Calculated properties

formula & symmetry & case & functional & remark & result \\
\hline
the aqueous cleavage of the Ga-O bond of GaCl2(H2O)-OGa(OH)2(H2O) (a cluster model of Ga2O3) by HF2⁻ & - & 3 further explicit waters, etchant at 1 mol/L, a path on which the metal first binds the new group & ωB97M-V/SMD//B3LYP-D4 & this method missed its lab check; another path, with a much lower barrier, may be taken instead; the metal has fewer neighbors than in many solids, so may react far more easily than its film; the metal may hold too few waters; ωB97M-V's barriers on metals are below measured ones; forms with a further bridge, which can be much lower, were left out & ΔE‡_elec(gas) contribution to ΔG‡ (25 °C) 4.5 kJ mol⁻¹; continuum solvation component of the Gibbs free energy barrier at 25 °C 19.4 kJ mol⁻¹; zero-point correction to the Gibbs free energy barrier at 25 °C 1.4 kJ mol⁻¹; finite-temperature enthalpy correction to the Gibbs free energy barrier (without ZPVE) at 25 °C -3.7 kJ mol⁻¹; contribution of the entropy of activation to ΔG‡ at 25 °C (−TΔS‡) 7.9 kJ mol⁻¹ \\
cubic SrTiO3 & Pm-3m & As on O's site & DD-RSH-CAM & an unsure finite-size correction; this method missed its lab check & ε(5+/7+) − E_v 1.48 eV; E_c − ε(5+/7+) 2.79 eV \\
a 2-atom Au cluster on hydroxylated monoclinic HfO2(-111), with 2.3 terminal OH and 2.3 bridging OH per nm² & - & lowest flat-lying form & r2SCAN+rVV10 & - & minimum Au–Au distance within the cluster 2.49 Å; min. distance to a surface oxygen atom 2.21 Å; Σq_Bader over the cluster atoms -0.10 e; total Hirshfeld spin moment of the cluster 0.0 Bohr magnetons; adhesion energy relative to the free cluster frozen in its supported geometry (positive = bound) 2.59 eV \\
In-Ga-Zn oxide (amorphous, 3:2:1 metal atomic ratio) & - & Zn atom (bonded to 4 O; 3.53 Å from the defect) at interstitial H (charge -1; as a hydroxyl; nearest metals Ga at 2.3 Å, In at 2.5 Å, Ga at 2.5 Å, In at 2.6 Å and In at 2.9 Å) & r2SCAN & such values missed their lab check; a learned potential made the glass; metals trap two of the electrons, and in HSE06 such forms are almost never as stable as charge +1; includes a lasting rearrangement of the glass & electric quadrupole interaction constant C_Q(⁶⁷Zn) -23.2 MHz; quadrupole asymmetry parameter η 0.47 \\
trigonal Ni2Al3 & P-3m1 & vacancy-mediated Au diffusion, at a Ni lattice site with a paired Ni vacancy, rich limits bounded by the pure elements or by spontaneously forming vacancies, no competing compounds included & r2SCAN & this method missed its lab check; the whole cell distorts, so it may depend on the cell's size; an upper bound; diffusion in real samples may be far faster & Q with thermal equilibrium vacancies (Ni-rich limit) 4.89 eV; Q with thermal equilibrium vacancies (Al-rich limit) 3.29 eV \\
otherwise Cl-terminated Si(001)-2×1 & - & band of the Se-H stretch of weakly hydrogen-bonded SeH bonded to Si (one mode per cell) at the reacting site after the step H2Se(g) → SeH* + H* (at the two atoms of one dimer (bare Si and bare Si)), 2.4 nm² per periodic cell & r2SCAN+rVV10 & the product may have lower forms & harmonic vibrational frequency 2388 1/cm; vibrational wavenumber in the harmonic approximation with hydrogen exchanged for deuterium 1700 1/cm \\
bixbyite indium sesquioxide & - & Sn–Zn defect pair (SnIn–ZnIn), charge +1, spin 1/2, on the In site with 6 O at a mean 2.19 Å and the In site with 6 O at a mean 2.19 Å, about C1 symmetry, nucleus: In with 6 O at 2.15 to 2.27 Å, 2.27 Å from the atom with the most spin & DD-PBE0 on HSE06 geometries & a lower, rearranged state exists & NQCC of ¹¹⁵In 171 MHz; Voronoi spin population of the atom -0.005 electrons \\
Si2CN4 & Aea2 & Sc on C's site & r2SCAN & this charge state isn't settled & shortest Sc–N bond length, q = -3 1.93 Å; displacement of Sc from the lattice site in charge state -3 1.64 Å \\
amorphous MoN with one added Zn atom & - & starting positions at the largest voids, after relaxation, mean over sites & RPBE on r2SCAN geometries & the same calculation in r2SCAN missed its lab check; a learned potential made the glass; some hops end in hardly any well; other atoms move most in some hops; single hops understate the barrier to diffusion & smallest single-jump activation barrier 0.83 eV; solution energy at the saddle point of the lowest-barrier hop, relative to bulk Zn 1.97 eV \\
wet-chemical oxidation of the Ge-Ge bond in the germanium model cluster Ge(OH)3-GeH3 by aqueous H2O2 containing F⁻ & - & stepwise oxidation by 1 molar preassociated etchant with 3 added explicit waters & ωB97M-V/C-PCM//B3LYP-D4 & this method missed its lab check; probably too high, as this functional overestimates saddles with a long O-O bond & Gibbs free energy change from the free reactants to the second transition state (Ge–O bond forms as the Ge–Ge and O–O bonds break, with 2 hydrogen transfers) at 25 °C 105.2 kJ mol⁻¹ \\
a rearranged form of α-cristobalite SiO2(101) with NH2, after adsorbing 1.2 HF per nm² & - & 1.63 nm² cell & r2SCAN+rVV10 & the surface is metastable, as it has a lower form & number of broken back bonds per cell 0 \\
AlN(10-10) facet whose top Al atoms each carry one NH2 and whose top N atoms each carry one H & - & etch step *Al + *NH + HCl(g) + H2O(g) → *Al-Cl + *NH-H + H2O(g) (HCl splitting its H-Cl bond over Al and NH, with H2O as the proton's relay), A_cell = 0.93 nm² & r2SCAN+rVV10 & - & ZPE correction to the reaction energy (separated reactants → separated products) 0.17 eV \\
phosphorus ingress at the stepped (211) face of iridium & - & 1.4 phosphorus atoms nm⁻², surface to subsurface (depth ≤ 2.15 Å), most stable site in each region & r2SCAN+rVV10 + harmonic transition-state theory on rescaled rev-vdW-DF2 geometries and vibrations & not checked against measurements; the saddle leads to a state with a displaced host atom & decadic logarithm of the 200 °C rate coefficient in s⁻¹ -18.0; decadic logarithm of the 300 °C rate coefficient in s⁻¹ -12.6; decadic logarithm of the 400 °C rate coefficient in s⁻¹ -8.9 \\
gallium mononitride & - & Be–Be defect pair (BeGa–BeGa), charge -1, Cs symmetry, local vibrational mode: the 9th highest of 9, in a phonon gap & r2SCAN & - & angle of the mode eigenvector to the c axis at the defect beryllium atom lying closer to its nearest nitrogen neighbour 6 deg \\
amorphous In-Ga-O with In:Ga = 1:1 & - & 108 O atoms, pristine, quenched model 7 & r2SCAN with semicore states & such values missed their lab check; a learned potential made the glass & mean absolute C_Q(¹⁷O) (all sites) 4.37 MHz; mean abs(C_Q) of ¹⁷O (79 sites, O–metal CN = 3) 4.98 MHz; mean abs(C_Q) of ¹⁷O (29 sites, O–metal CN = 4) 2.70 MHz \\
reaction Ru(EtCp)2* → Ru(cyclo[C(CH2CH3)CCHCHCH])(EtCp)* + H* on Ru(10-15) precovered with 5.9 O per nm² & - & slab cell with a surface area of 1.69 nm² & RPBE//rev-vdW-DF2 & the layer rearranges into a higher form than its reference, and a lower one may exist; the search may have missed a lower arrangement of the layer & saddle-point energy with respect to the gaseous reactant 1.41 eV \\
HCOOH* → COOH* + H* on Rh(111) precovered with 9.9 F/nm² & - & slab cell with a surface area of 1.01 nm² & optB88-vdW//rev-vdW-DF2 & the same calculation in rev-vdW-DF2 missed its lab check on clean surfaces' barriers; the barrier may be too high, as the path starts above the reactants' lowest state & transition-state energy relative to the adsorbed reactant 1.19 eV; activation energy of the reverse reaction from the separately adsorbed products 0.79 eV \\
monoclinic zirconium oxide & - & Al–N defect pair (AlZr–NO), charge +3, spin 1/2, on the O site with 3 Zr at a mean 2.09 Å, about C1 symmetry, nucleus: Zr with 7 O at 2.07 to 2.31 Å, 3.23 Å from the atom with the most spin & PBEsol on HSE06 geometries & the isotropic part is numerically unsure by about 3 MHz; the isotropic part lacks core polarization & ⁹¹Zr isotropic hyperfine coupling constant -21.9 MHz \\
SiMe3(NMe2) adsorbed on bare α-Al2O3(1-102) & - & adsorbed without dissociation, 0.82/nm² & rev-vdW-DF2//r2SCAN+rVV10 & not checked against measurements & adsorption energy (negative if bound) -1.54 eV \\
amorphous In-Zn-O with In:Zn = 2:1 & - & nearest metal to an H on metal at interstitial H (charge -1) & HSE06 ΔSCF on r2SCAN geometries & not checked against measurements; a learned potential made the glass; without the cell's charged background, about 0.2 eV higher per unit of positive charge; some sites may ionize in a larger cell; some sites include a lasting rearrangement of the glass; most sites probably have a lower form & Zn 2p core-level shift (CLS) averaged over 16 Zn sites and referenced to the mean Zn binding energy in the defect-free film 0.04 eV; lowest Zn 2p binding energy shift among 16 Zn sites with respect to the Zn average in the defect-free film -0.46 eV; highest Zn 2p core-level shift among 16 Zn sites, relative to the mean Zn 2p binding energy of the defect-free film 0.44 eV; chemical shift of the Zn 2p binding energy with respect to its average in the defect-free film, averaged over the 11 Zn atoms bound to 3 O and 1 H 0.10 eV; chemical shift of the Zn 2p binding energy with respect to its average in the defect-free film, averaged over the 4 Zn atoms bound to 4 O and 1 H -0.04 eV \\
the reaction Al(CH3)2Cl* → Al(CH3)2* + Cl* on Al/Co-terminated CoAl(110) precovered with 6.6 CH3 per nm² & - & 0.91 nm² cell & RPBE//rev-vdW-DF2 & the barrier may be too high, as the path starts above the reactants' lowest state; the saddle has no imaginary mode on a rigid slab; the layer rearranges into a higher form than its reference, and a lower one may exist; any barrier to entering the layer is left out & saddle-point energy with respect to the gaseous reactant 2.05 eV \\
ordered Hf0.5Zr0.5O2 & Pc & Ga–Y defect pair (GaHf–YZr), polar orthorhombic phase, Hf and Zr in alternate (001) planes, charge -1, spin 1/2, about C1 symmetry, nucleus: Zr with 7 O at 2.00 to 2.30 Å, 3.15 Å from the atom with the most spin & PBEsol on HSE06 geometries & this charge is never the stable one & C_Q(⁹¹Zr) 43.1 MHz; Voronoi spin population of the atom -0.003 electrons \\
gas-phase protolysis SiH(N(CH3)2)3 + HCOOH → Si(N(CH3)2)3(OCHO) + H2 & - & - & PBE0-D3(BJ)//ωB97X-D3(BJ) & - & heat of reaction ΔH at 298 K -97.8 kJ mol⁻¹ \\
adsorbate-free Pd (111) facet & - & Si atom (in Cl3Si; bonded to 3 Cl, and to 3 Pd of the surface) of reacted SiHCl3 (split into Cl3Si (on Pd) and H (on Pd)), surface concentration Γ = 0.95 nm⁻² & r2SCAN+rVV10 & other products may be lower & smallest bond length d(Si–Cl) 2.10 Å; longest Si-Cl bond distance 2.23 Å; length of the shortest bond from silicon to surface palladium 2.39 Å; d_max(Si–Pd_surf) 2.47 Å; Δz above the uppermost heavy atom of the adsorbate-free surface 1.9 Å \\
Ge(100)-(2×1), with one Br on each dimer atom & - & etch step (*Ge)GeBr3 + F(g) → *Ge• + GeBr3F(g) (F• breaking the last Ge-Ge back bond; once the site has reacted with 2 Br2), 1.28 nm² cell & r2SCAN+rVV10 & includes the strain of a crowded layer & Ge-F separation at the saddle point (bond formed in the reaction) 2.45 Å; r‡(Ge-Ge), bond cleaved in the reaction 2.68 Å; lower bound on the magnitude of the transition-state imaginary frequency 109 1/cm \\
P21/c-phase HfO2 with 12.5% of cation sites Y, 6.25% of cation sites Ge and 3.12% of O sites vacant to compensate charge & - & fully relaxed, single Hf26Y4Ge2O62 SQS & HSE06 & not checked against measurements & one third of the trace of the optical dielectric tensor 4.12 \\
amorphous In-Ga-O with In:Ga = 3:1 & - & In atom (bonded to 5 O; 3.44 Å from the defect) at an O vacancy (charge +2; the missing O was bonded to 3 In; nearest metals In at 2.5 Å, In at 2.6 Å, In at 2.9 Å, Ga at 3.1 Å and In at 3.2 Å) & HSE06 on r2SCAN geometries & such values missed their lab check, which had only other elements; a learned potential made the glass; includes a lasting rearrangement of the glass & C_Q (e²qQ/h) of ¹¹⁵In -335 MHz \\
a-InGaZnO4 (6.9 OH/nm²) & - & band of the bend of OH bonded to Ga (mixed with the bend of OH bonded to two Zn; the lower in wavenumber of 2 such; one mode per cell) at the reacting site before the step O-H* + O-AlCl2* → (O)2AlCl* + HCl (earlier: AlCl3 monomer binds at O-H and loses Cl as HCl), 1.2 nm² per periodic cell & r2SCAN+rVV10 & one small patch, and a learned potential made the glass; other bonds also changed, which the equation doesn't show & contribution of the assigned motion to the band 62 % \\
atomic P adsorbate on the W(100) slab & - & 1.2 P/nm², most stable site & rev-vdW-DF2 & this method missed its lab check on pure metals & adsorption energy for PH3(g) + * → P* + 3/2 H2(g) (negative if exothermic) -3.47 eV \\
single Cu adatom on the Ta(110) surface alloy with 25 at.% Bi in the outermost layer & - & - & r2SCAN+rVV10 & the adatom is metastable, as it's lower once it enters or rearranges the surface; probably depends on the cell's size; the added element's arrangement is assumed & ΔE for adatom–surface atom exchange -0.894 eV \\
first transition state in the aqueous oxidation of the Si-Si bond of SiF3-SiH3 (a cluster model of silicon) by H2O2 with HCl & - & 3 further explicit waters, etchant at 1 mol/L, its parts already together, multistep oxidation; at this point: Si-O forms and H transfer & B3LYP-D4/C-PCM & - & Si-Si bond distance (bond to the leaving group) 2.344 Å; magnitude of the imaginary wavenumber 411 1/cm; forming Si–O bond distance 1.949 Å; ∠(incoming group···central atom–leaving group) 91 deg \\
aluminium antimonide & - & interstitial H (H_{i}), charge state +1, free-carrier scattering neglected, defect concentration 1 × 10²⁰ cm⁻³ & r2SCAN + T-matrix and Boltzmann transport & this method missed its lab check on dopants that give free carriers; the defect's scattering is probably a little low; rough, as an atom is too loosely held to be harmonic & reduction in lattice thermal conductivity at 300 K 39 %; Δ(1/κ) at 300 K 10 m K/kW \\